First-principles data

Sr2TlInBr5Cl (P1) by GW (G0W0 from PBEsol) -> computed VBM–CBM gap 5.38 eV
Sn₉C (R3m, no. 160) by HSE06 -> computed VBM–CBM gap 0.00 eV
Pd₄Li₄Ge (I4/mmm, no. 139) by WC -> computed VBM–CBM gap 0.00 eV
Pd₅Ta (Cmmm, no. 65) by optB88-vdW -> computed VBM–CBM gap 0.00 eV
PbK₂Br₄ (C2/m, no. 12) by r2SCANh -> computed VBM–CBM gap 3.88 eV
TlInTe2 (I-4m2), on the lattice of CsInTe2 by TPSSh -> computed VBM–CBM gap 0.99 eV [observed: unstrained TlInTe2 (I4/mcm): band gap 0.86 eV (indirect)]
ordered Mg₀.₇₅Zn₀.₂₅O (Imm2, no. 44) by HSE06 -> computed VBM–CBM gap 4.22 eV
RbCsH₂I₄ (I422, no. 97) by SOGGA11-X -> computed VBM–CBM gap 5.99 eV
ScGaAg₂S₄ (I4̄, no. 82) by HSE06 -> computed VBM–CBM gap 2.98 eV
ZrMoS4 (Pm) by HSE12 (remark: doubtful) -> computed VBM–CBM gap 0.35 eV
Al₆Cu₅Co (C2/m, no. 12) by r²SCAN -> computed VBM–CBM gap 0.00 eV
ordered Hf₀.₅Zr₁.₅In (P3̄m1, no. 164) by HSE06 -> computed VBM–CBM gap 0.00 eV
SrCa2O3 (P-3m1) by HSE12 -> computed VBM–CBM gap 5.49 eV
Sn₂CdSe₂Te (P3m1, no. 156), +1.5% equibiaxial strain in (0001) by HSE06 -> computed VBM–CBM gap 0.20 eV
ordered Sc₀.₅In₀.₅N (P4mm, no. 99) by M06-SX -> computed VBM–CBM gap 1.75 eV
ordered Mg₀.₂₅Cd₀.₇₅Se (P4̄3m, no. 215) by HSE06 -> computed VBM–CBM gap 2.00 eV
Ga₂AgZr (P4/mmm, no. 123), pressurized to 4.5 GPa by r2SCAN+SOC -> computed VBM–CBM gap 0.00 eV
Ca₂CN₂BrI (Cm, no. 8) by PBEsol+D3 -> computed VBM–CBM gap 3.49 eV
CuYGe (P63mc), on the lattice of CuYSn by GGA-PBEsol -> computed VBM–CBM gap 0.00 eV
MoTiSi₂ (Immm, no. 71) by r²SCAN -> computed VBM–CBM gap 0.00 eV
AuAgBr₂Cl₂ (P1̄, no. 2), (001) biaxial strain, ε∥ = -4.5%, ε⊥ = 0 by HSE06+D3(BJ) -> computed VBM–CBM gap 1.22 eV
Al₃Ga₂Zr (P4̄m2, no. 115) by HISS -> computed VBM–CBM gap 0.00 eV
CrB-type YGe, +0.8% equibiaxial strain in (001) by HSE06 -> computed VBM–CBM gap 0.00 eV [observed: unstrained YGe (Cmcm): band gap 0 eV (metallic, no gap)]
SnNa₂MgTe₄ (I4̄, no. 82), in the unit cell of MgAg₂SnTe₄ by HSE06 -> computed VBM–CBM gap 2.43 eV